Computed values

| compound | system | theory | hydrogen–hydrogen distance for the bond formed by the reaction [Å] | H–H Mayer bond order (bond formed in the reaction) |
|---|---|---|---|---|
| reactant complex of the gas-phase protolysis TaH3Cp2 + HCOOH → TaH2(HCOO)Cp2 + H2 | 2S+1 = 1 | ωB97X-D3(BJ) | 1.52 | 0.10 |